DFT results

crystal; method; remark; Allen-Feldman thermal conductivity at 100 K [W m-1 K-1]; Allen-Feldman thermal conductivity at 150 K [W m-1 K-1]; Allen-Feldman thermal conductivity at 200 K [W m-1 K-1]; Allen-Feldman thermal conductivity at 250 K [W m-1 K-1]; Allen-Feldman thermal conductivity at 400 K [W m-1 K-1]; Allen-Feldman thermal conductivity at 500 K [W m-1 K-1]
melt-quenched amorphous As23Sb34Se43; r²SCAN+rVV10; "a learned potential made the glass; this method failed its lab check; its conductivities tend to be low"; 0.150; 0.158; 0.162; 0.164; 0.166; 0.166